According to rev-vdW-DF2//r2SCAN+rVV10, the reaction [C2H3O2]* + Ru(acac)2(CO)2 → [C2H3O2]Ru(acac)2(CO)* + CO (Ru(acac)2(CO)2 = bis(acetylacetonato)dicarbonylruthenium) at a full inhibitor layer of acetic acid (bound by AcOH → C2H3O2* + ½ H2; 7.6 per nm²) on bare Ru(0001) (1.57 nm² cell) (remark: not checked against measurements; a higher saddle may lie on the way; from a constrained structure, not a true saddle) has an energy of the transition state with respect to the separated reactants of 2.45 eV and an Ea from the adsorbed state of 2.88 eV. According to optB88-vdW//r2SCAN+rVV10, the reaction WOCl4 → WOCl4* (between the inhibitors) at a full inhibitor layer of butanethiol (bound by BuSH → C4H9S* + ½ H2; 6.1 per nm²), less one molecule per cell, on pristine W(110) (1.48 nm² surface unit cell) (remark: not checked against measurements; a lower path may exist; its electronic state is in doubt; the inhibitors move aside, over an unknown barrier; the reference layer relaxed to a lower form; the top may be a constrained point on the way into the layer) has an energy of the transition state with respect to the separated reactants of -1.50 eV. According to rev-vdW-DF2//r2SCAN+rVV10, the reaction HfCp(NMe2)3 → Hf(C5H5)(NMe2)2* + NMe2* (HfCp(NMe2)3 = (cyclopentadienyl)tris(dimethylamido)hafnium) at a full inhibitor layer of (dimethylamino)dimethyl(octyl)silane (bound by SiMe2(nOct)(NMe2) → SiC12H28N* + ½ H2; 1.3 per nm²) on pristine Cu(111) (1.48 nm² surface unit cell) (remark: not checked against measurements; an unconfirmed saddle) has an energy of the transition state with respect to the separated reactants of 1.79 eV, an Ea from the adsorbed state of 2.47 eV and a change in transition-state energy due to the inhibitor (inhibited − uninhibited, most favorable site on each) of 1.99 eV. According to optB88-vdW//r2SCAN+rVV10, the reaction Mo(CO)6 → Mo(CO)5* + CO* at a full inhibitor layer of pyridine (bound by pyridine → C5H4N* + ½ H2; 4.5 per nm²), less one molecule per cell, on bare TiN(100) (1.78 nm² cell) (remark: not checked against measurements) has an energy of the transition state with respect to the separated reactants of 0.51 eV, a change in transition-state energy due to the inhibitor (inhibited − uninhibited, most favorable site on each) of 1.33 eV and a final-state energy with products adsorbed, relative to reactants at infinite separation of -0.32 eV. According to ωB97M-V//r2SCAN+rVV10, the reaction [C6H6N]H* + Ru(EtCp)2 → [C6H6N]Ru(EtCp)* + EtCpH (Ru(EtCp)2 = bis(ethylcyclopentadienyl)ruthenium) at a full inhibitor layer of aniline (bound by aniline → aniline*; 3.3 per nm²), less one molecule per cell, on amorphous HfO₂ with a surface F density of 6.7 nm⁻² (1.19 nm² surface unit cell) (remark: not checked against measurements; an unconfirmed saddle; one patch of a glass that a learned potential made; other bonds change too; the slab has a lower form) has an energy of the transition state with respect to the separated reactants of 2.42 eV and an Ea from the adsorbed state of 3.65 eV. According to ωB97M-V//r2SCAN+rVV10, the reaction O-[C3H9Si]* + GaCl3 → O-GaCl2* + [C3H9Si]Cl at a full inhibitor layer of (dimethylamino)trimethylsilane (bound by SiMe3(NMe2) + H* → SiC3H9* + C2H7N; 2.8 per nm²) on amorphous SiO2 with 4.1 OH per nm² (1.45 nm² cell) (remark: not checked against measurements; one patch of a glass that a learned potential made; the slab has a lower form) has an energy of the transition state with respect to the separated reactants of 0.73 eV, an Ea from the adsorbed state of 1.42 eV, a final-state energy with products adsorbed, relative to reactants at infinite separation of -0.07 eV and a ΔE_rxn (separated reactants → separated products) of 0.04 eV. According to r2SCAN+rVV10, the reaction Hf(NO3)4 → Hf(NO3)3* + NO3* on wurtzite CoO(0001) with 5.7 bridging OH per nm² (a model of native cobalt oxide) (1.40 nm² surface unit cell) (remark: this method missed its lab check on barriers; a lower path may exist) has an energy of the transition state with respect to the separated reactants of -2.13 eV.